Simulation summary

- a free-standing (001) film of 6 cation layers cut from antipolar orthorhombic (Pbca) ZrO2, indexed on a 10.1 × 5.3 × 5.1 Å cell, bare, doped with 2 N for O and 1 O vacancy per 53 Å² cell, dopants in the second cation layer: r²SCAN+rVV10 (remark: this method missed its lab check; includes a lasting rearrangement of the host; includes a move of the O vacancy to the surface; the doped film is only metastable with the dopants in the middle; includes a rearrangement of a face with the dopants in the middle) segregation energy E_seg relative to the slab center (negative = favorable) -0.373 eV per N
- gaseous Sn(OH)(acac), name: (acetylacetonato)(hydroxo)tin: G0W0@ωB97X-D3(BJ)//ωB97X-D3(BJ) (remark: not checked against measurements) binding energy of occupied level 2 counted down from the HOMO, degenerate levels counted once 9.3 eV, binding energy of occupied level 3 counted down from the HOMO, degenerate levels counted once 10.3 eV, binding energy of occupied level 4 counted down from the HOMO, degenerate levels counted once 10.7 eV, binding energy of occupied level 5 counted down from the HOMO, degenerate levels counted once 11.1 eV, binding energy of occupied level 6 counted down from the HOMO, degenerate levels counted once 12.4 eV, binding energy of occupied level 7 counted down from the HOMO, degenerate levels counted once 12.9 eV
- free-standing Hf₀.₅Zr₀.₅O₂ slab (parent phase: tetragonal P42/nmc, orientation: (101), cation layers: 6), indexed on a 3.6 × 3.6 × 5.2 Å cell, Hf and Zr in alternate planes, 1×2 cell, bare, doped with 2 Y for Hf and 1 O vacancy per 90 Å² cell, dopants in the second cation layer at the face with the lower vacuum level before doping: r²SCAN on r²SCAN+rVV10 geometries (remark: the same calculation in r2SCAN+rVV10 missed its lab check) segregation energy of Y dopants from mid-film sites (negative if energetically favourable) -0.514 eV per Y
- polar-oriented GaN with Si₃N₄ overlayers, Si atom (bonded to 3 N at 1.76 to 1.85 Å and 1 Si at 2.58 Å; 1.7 Å from the defect's centre; 4.5 Å into the amorphous Si3N4 from the interface at the Ga face (0001) of GaN) at an N vacancy (charge -1; 3.4 Å into the amorphous Si3N4 from the interface at the Ga face (0001) of GaN) in a stack: PBEsol ΔSCF on HSE06 geometries (remark: atoms' shifts narrowly missed their lab check; one small model of the interface; the frozen core made Si's shifts 12% too large in test molecules) EB(Si 2p, with defect) − EB(Si 2p, same atom without defect) -1.74 eV, initial-state contribution to the Si 2p core-level shift relative to the same atom without the defect -1.17 eV, final-state contribution to the Si 2p core-level shift relative to the same atom without the defect -0.57 eV